Calculated properties

the reaction CHNH2* → CHNH* + H* on Al/Ru-terminated RuAl(110)
functional: optB88-vdW//rev-vdW-DF2
remark: not checked against measurements
reaction energy E_rxn, non-interacting separate adsorbates: -0.67 eV

the reaction Ir(CH2CHCH2)(CO)* → Ir(CH2CHCH2)* + CO* on Ir(100)
functional: optB88-vdW//rev-vdW-DF2
remark: this method puts whole depositions too far uphill
reaction energy E_rxn, non-interacting separate adsorbates: -0.13 eV